Computed values

With r²SCAN, we obtain for Pb on Zn's site in MgZn7Se8 [F-43m] (an ordered alloy, on the 4b site with 4 Se neighbours at a mean 2.47 Å) a lead Bader net charge at a total defect charge of +2 of 1.03 e, a lead Bader net charge at a total defect charge of +1 of 0.94 e and a lead Bader net charge at a total defect charge of 0 of 0.90 e.